{"compound": "tetragonal Co15Ge16Mg16Sn", "space_group": "I-42m", "method": "DFT-PBEsol", "shear elastic modulus [GPa]": 46, "modulus of elasticity [GPa]": 119}
{"compound": "Y3Ni4As4", "space_group": "Immm", "method": "DFT-r2SCAN", "shear elastic modulus [GPa]": 66, "modulus of elasticity [GPa]": 168}
{"compound": "cubic CdOSc3", "space_group": "Pm-3m", "method": "r2SCAN+rVV10", "shear elastic modulus [GPa]": 80, "modulus of elasticity [GPa]": 193}
{"compound": "CdGeO3", "space_group": "C2/c", "method": "DFT-r2SCAN", "shear elastic modulus [GPa]": 40, "modulus of elasticity [GPa]": 108}
{"compound": "orthorhombic AgSn2Te3", "space_group": "Immm", "method": "r2SCAN+rVV10", "shear elastic modulus [GPa]": 22, "modulus of elasticity [GPa]": 58}
{"compound": "Pt15AgB16", "space_group": "Cm", "method": "DFT (LDA)", "shear elastic modulus [GPa]": 72, "modulus of elasticity [GPa]": 196}
{"compound": "orthorhombic Se5Ti", "space_group": "Cmcm", "method": "r2SCAN+D4", "shear elastic modulus [GPa]": 15, "modulus of elasticity [GPa]": 39}
{"compound": "hexagonal AsC3Hf4", "space_group": "P6_3/mmc", "method": "DFT-r2SCAN", "shear elastic modulus [GPa]": 151, "modulus of elasticity [GPa]": 366}
{"compound": "orthorhombic La3Pt4Zn7", "space_group": "Immm", "method": "DFT-r2SCAN", "shear elastic modulus [GPa]": 26, "modulus of elasticity [GPa]": 72}
{"compound": "tetragonal Ba3O7Pb2", "space_group": "I4/mmm", "method": "DFT-r2SCAN", "shear elastic modulus [GPa]": 56, "modulus of elasticity [GPa]": 143}
{"compound": "rhombohedral magnesium orthotellurate (Mg3TeO6)", "space_group": "R-3", "method": "r2SCAN+rVV10", "shear elastic modulus [GPa]": 78, "modulus of elasticity [GPa]": 198}
{"compound": "rhombohedral AlO2Pt", "space_group": "R-3m", "method": "DFT-r2SCAN", "shear elastic modulus [GPa]": 123, "modulus of elasticity [GPa]": 315}
{"compound": "monoclinic BiNdO4", "space_group": "C2/c", "method": "DFT-r2SCAN", "shear elastic modulus [GPa]": 54, "modulus of elasticity [GPa]": 143}
{"compound": "monoclinic Ba3RhZn3", "space_group": "C2/m", "method": "DFT-r2SCAN", "shear elastic modulus [GPa]": 11, "modulus of elasticity [GPa]": 28}
{"compound": "monoclinic N4ScZr4", "space_group": "C2/m", "method": "DFT-r2SCAN", "shear elastic modulus [GPa]": 123, "modulus of elasticity [GPa]": 308}
{"compound": "rhombohedral Ga2Hf5N3", "space_group": "R-3m", "method": "DFT-PBEsol", "shear elastic modulus [GPa]": 118, "modulus of elasticity [GPa]": 293}